First-principles data

crystal  system  method  remark  result
polar orthorhombic Hf0.5Zr0.5O2 (space group Pca2_1) with 6.25% of the cations replaced by Ca and 12.5% by Ta  stress-free, one quasi-random Hf13Zr13Ta4Ca2O64 cell, single domain, axis 1 the long one and 3 along the polarization as counted from fluorite  r²SCAN+rVV10  not checked against measurements  piezoelectric constant e33 -1.67 C/m²; piezoelectric constant e31 -1.81 C/m²; piezoelectric constant e32 -1.69 C/m²; piezoelectric constant e15 -0.19 C/m²; piezoelectric constant e24 0.76 C/m²
polar o-Hf0.5Zr0.5O2 co-doped with cation-site La (6.25%) and anion-site Cl (3.12%)  stress-free, one quasi-random Hf15Zr15La2O62Cl2 cell, single domain, axis 1 the long one and 3 along the polarization as counted from fluorite  r²SCAN  not checked against measurements  piezoelectric constant e33 -1.38 C/m²; piezoelectric constant e31 -1.93 C/m²; piezoelectric constant e32 -1.86 C/m²; piezoelectric constant e15 -0.30 C/m²; piezoelectric constant e24 0.63 C/m²
polar orthorhombic ZrO2 (space group Pca2_1) with 6.25% of the cations replaced by Mg and 12.5% by Nb  stress-free, one quasi-random Zr26Nb4Mg2O64 cell, single domain, axis 1 the long one and 3 along the polarization as counted from fluorite  HSE  not checked against measurements  piezoelectric constant e33 -1.66 C/m²; piezoelectric constant e31 -3.12 C/m²; piezoelectric constant e32 -2.13 C/m²; piezoelectric constant e15 -0.46 C/m²; piezoelectric constant e24 0.69 C/m²
wurtzite GaN with 4.17% of the anions replaced by As  stress-free, Ga48N46As2 cell, single domain  r²SCAN+rVV10  not checked against measurements  piezoelectric constant e33 0.79 C/m²; piezoelectric constant e31 -0.39 C/m²; piezoelectric constant e15 -0.28 C/m²; piezoelectric constant e31,f of a clamped film -0.58 C/m²
wurtzite Al0.67Sc0.33N with substitutional Hf (8.33% of cations) and substitutional C (8.33% of anions)  stress-free, one quasi-random Al28Sc16Hf4C4N44 cell, single domain  DFT-LDA  not checked against measurements  piezoelectric constant e33 3.56 C/m²; piezoelectric constant e31 -0.90 C/m²; piezoelectric constant e15 -0.18 C/m²; piezoelectric constant e31,f of a clamped film -4.06 C/m²
polar orthorhombic (Pca21) Hf0.5Zr0.5O2 with Zn on 3.12% of the cation sites and W on 3.12% of the cation sites  stress-free, one quasi-random Hf15Zr15ZnWO64 cell, single domain, axis 1 the long one and 3 along the polarization as counted from fluorite  DFT-LDA  not checked against measurements  piezoelectric constant e33 -1.67 C/m²; piezoelectric constant e31 -1.57 C/m²; piezoelectric constant e32 -1.58 C/m²; piezoelectric constant e15 -0.21 C/m²; piezoelectric constant e24 0.69 C/m²